First-principles data

AgGdMg [P31m, #157], yttrium on the gadolinium site, 1 in 9 by PET-OMat-S (machine-learned potential) (remark: not the ground state) => substitution energy E$_{sub}$ 0.03 eV
Cr$_{2}$F$_{8}$MnZn [C2/m, #12], (100) face, 3.4 Å film by HISS (remark: not the ground state) => computed bandgap 0.68 eV
Ag$_{2}$GaSnSr [I4mm, #107], copper on the silver site, 1 in 10 by DFT-PBEsol => DOS within ~0.4 eV of E$_{F}$ 0.430 states/eV per atom
W5As4 [I4/m] by HISS => computed bandgap 0.00 eV
Hf$_{2}$In$_{5}$, (100) thin film, about 10 Å thick by DFT-PBEsol => length of lattice vector a 3.034 angstrom, cell length b 10.22 angstrom, average nearest-neighbor distance 2.947 angstrom, thickness t measured between outermost atomic centres 9.276 angstrom
Ga5AlSb6 [Pm], neutral Ga-on-Sb antisite (site 2 of 6), 24-atom cell, from the pure elements by DFT-r2SCAN => formation energy 1.44 eV
CdZnTe2 [P3m1], neutral Te-on-Zn antisite, 36-atom cell by DFT-HSE06 => average outward displacement of the defect's nearest neighbors 0.296 angstrom, maximum host-atom displacement 0.382 angstrom
CuScSe$_{2}$ [C2/m, #12], (100) face, 12.5 Å film by DFT-PBEsol => ionization energy 4.83 eV
Cu$_{6}$La$_{2}$P$_{3}$ [P31m, #157], neutral lanthanum interstitial, 33-atom cell, from the pure elements by DFT-PBEsol => formation energy 3.69 eV
FeHf$_{3}$Rh$_{2}$ [P4/mmm, #123] by DFT-r2SCAN => compression modulus 172 GPa
ordered In$_{0.2}$Ga$_{0.2}$Al$_{0.6}$Sb [Cm, #8], (010) face, 8.8 Å film by BEEF-vdW => ionization energy 4.98 eV
Ti3TaWC5 [R3m], neutral Ti-on-Ta antisite, 40-atom cell, from the pure elements by PET-OMat-S (machine-learned potential) => formation energy -0.52 eV